Computed values

rev-vdW-DF2//r2SCAN+rVV10 run on clean (0001) surface of ruthenium, (2,4-dimethylpentadienyl)(ethylcyclopentadienyl)ruthenium adsorbed on a full inhibitor layer of butylphosphonic acid (bound by BuPO3H2 → PC4H10O3* + ½ H2; 5.7 per nm²), less one molecule per cell,, 1.57 nm² cell (remark: not checked against measurements; the reference layer relaxed to a lower form) finished: energy change on adsorption of the intact molecule (negative if bound) = -0.50 eV
ωB97M-V//r2SCAN+rVV10 run on a-Si3N4 with 4.3 NH2/nm² and 4.3 NH/nm², diethyl disulfide adsorbed, 1.16 nm² cell (remark: not checked against measurements; one patch of a glass that a learned potential made; the slab has a lower form) finished: energy change on adsorption of the intact molecule (negative if bound) = -0.79 eV
r2SCAN+rVV10 run on clean (111) surface of copper, (cyclopentadienyl)tris(dimethylamido)hafnium adsorbed on a full inhibitor layer of butylphosphonic acid (bound by BuPO3H2 → PC4H10O3* + ½ H2; 5.4 per nm²), 1.48 nm² cell (remark: not checked against measurements) finished: energy change on adsorption of the intact molecule (negative if bound) = -0.58 eV
ωB97M-V//r2SCAN+rVV10 run on methylated amorphous SiO2 as a model for SiOCH, with 2.8 Si–CH3 nm⁻² and 1.4 OH nm⁻², WF6 adsorbed, 1.45 nm² cell (remark: not checked against measurements; one patch of a glass that a learned potential made; the slab may have a lower form) finished: energy change on adsorption of the intact molecule (negative if bound) = -0.49 eV
optB88-vdW//r2SCAN+rVV10 run on clean (110) surface of tungsten, WCl5 adsorbed on a full inhibitor layer of aniline (bound by aniline → C6H6N* + ½ H2; 2.0 per nm²), less one molecule per cell,, 1.48 nm² cell (remark: not checked against measurements) finished: energy change on adsorption of the intact molecule (negative if bound) = -5.98 eV
optB88-vdW//r2SCAN+rVV10 run on amorphous WO3 with an OH density of 4.1 nm⁻², as a model of native W oxide, tetrakis(dimethylamido)hafnium adsorbed on a full inhibitor layer of trimethoxy(propyl)silane (bound by Si(nPr)(OMe)3 + H* → SiC5H13O2* + CH4O; 2.0 per nm²), 1.46 nm² cell (remark: not checked against measurements; its electronic state is in doubt; may be too low, as electrons probably enter the slab's coarsely sampled conduction band; one patch of a glass that a learned potential made; the adsorbed precursor has a lower state, perhaps behind a barrier) finished: energy change on adsorption of the intact molecule (negative if bound) = -0.81 eV
r2SCAN+rVV10 run on bare TiN(100), MoCl5 adsorbed on a full inhibitor layer of hexanethiol (bound by HexSH → C6H13S* + ½ H2; 5.6 per nm²), 1.78 nm² cell (remark: not checked against measurements; the adsorbed precursor is ionized, so this holds only at about one per cell) finished: energy change on adsorption of the intact molecule (negative if bound) = -0.84 eV
RPBE//r2SCAN+rVV10 run on clean (0001) surface of cobalt, acetic acid adsorbed, 0.84 nm² cell (remark: not checked against measurements) finished: energy change on adsorption of the intact molecule (negative if bound) = -0.08 eV
optB88-vdW//r2SCAN+rVV10 run on bare Mo(110), (diisopropylamino)silane adsorbed on a full inhibitor layer of (dimethylamino)trimethylsilane (bound by SiMe3(NMe2) → SiC5H14N* + ½ H2; 2.0 per nm²), 1.54 nm² cell (remark: not checked against measurements; its electronic state is in doubt) finished: energy change on adsorption of the intact molecule (negative if bound) = -0.56 eV
r2SCAN+rVV10 run on amorphous Ta2O5 surface with an OH density of 4.7 nm⁻², tetrakis(dimethylamido)hafnium adsorbed on a full inhibitor layer of acetylacetone (enol) (bound by Hacac + OH* → C5H7O2* + H2O; 3.1 per nm²), 1.27 nm² cell (remark: not checked against measurements; one patch of a glass that a learned potential made; the slab has a lower form) finished: energy change on adsorption of the intact molecule (negative if bound) = -0.85 eV
rev-vdW-DF2//r2SCAN+rVV10 run on hydroxylated monoclinic ZrO2(-111) with 4.5 bridging OH nm⁻², tricarbonyl(trimethylenemethane)ruthenium adsorbed, 1.33 nm² cell (remark: not checked against measurements) finished: energy change on adsorption of the intact molecule (negative if bound) = -0.59 eV
r2SCAN+rVV10 run on NiSi(010) (bare, space group Pnma, shortest axis b), HfCl4 adsorbed on a full inhibitor layer of (dimethylamino)trimethylsilane (bound by SiMe3(NMe2) → SiC5H14N* + ½ H2; 0.9 per nm²), 1.13 nm² cell (remark: not checked against measurements; the slab has a lower form) finished: energy change on adsorption of the intact molecule (negative if bound) = -1.75 eV
rev-vdW-DF2//r2SCAN+rVV10 run on disordered RuO2 layer on Ru(0001), with 3.8 OH per nm² (a model of ruthenium's native oxide), tetrakis(dimethylamido)hafnium adsorbed on a full inhibitor layer of acetic acid (bound by AcOH + OH* → C2H3O2* + H2O; 3.8 per nm²), less one molecule per cell,, 1.57 nm² cell (remark: not checked against measurements; a better pose may have been missed; its electronic state is in doubt; one patch of a glass that a learned potential made; the reference layer relaxed to a lower form) finished: energy change on adsorption of the intact molecule (negative if bound) = -0.89 eV
ωB97M-V//r2SCAN+rVV10 run on amorphous Al2O3 with 7.2 OH per nm², FC6H4NH2 adsorbed, 1.11 nm² cell (remark: not checked against measurements; one patch of a glass that a learned potential made; the slab has a lower form) finished: energy change on adsorption of the intact molecule (negative if bound) = -1.54 eV
rev-vdW-DF2//r2SCAN+rVV10 run on amorphous TiO2 with 4.1 OH per nm², dicarbonyl(methylcyclopentadienyl)(nitrosyl)molybdenum adsorbed, 1.46 nm² cell (remark: not checked against measurements; one patch of a glass that a learned potential made) finished: energy change on adsorption of the intact molecule (negative if bound) = -0.80 eV
ωB97M-V//r2SCAN+rVV10 run on AlN(0001) with 3/4 ML NH2 and 1/4 ML NH3 on the top-layer Al atoms, MoOF4 adsorbed, 1.00 nm² cell (remark: not checked against measurements; includes a surface proton's move; the polar slab has an unscreened field) finished: energy change on adsorption of the intact molecule (negative if bound) = -0.94 eV
rev-vdW-DF2//r2SCAN+rVV10 run on amorphous HfO2 surface with an OH density of 6.7 nm⁻², tetrakis(ethylmethylamido)hafnium adsorbed on a full inhibitor layer of butanethiol (bound by BuSH + OH* → C4H9S* + H2O; 3.3 per nm²), 1.19 nm² cell (remark: not checked against measurements; one patch of a glass that a learned potential made) finished: energy change on adsorption of the intact molecule (negative if bound) = -0.77 eV